[DFT-r2SCAN] Hf2CuBTe2 (P3m1): shear modulus = 46 GPa, Young's modulus = 120 GPa
[DFT-r2SCAN] Hg2MnHf (P4/nmm): shear modulus = 23 GPa, Young's modulus = 64 GPa
[r2SCAN+rVV10] Ga3Cu3Te4Se2 (C2): shear modulus = 29 GPa, Young's modulus = 75 GPa
[DFT-r2SCAN] CrTiN2 (R-3m): shear modulus = 193 GPa, Young's modulus = 472 GPa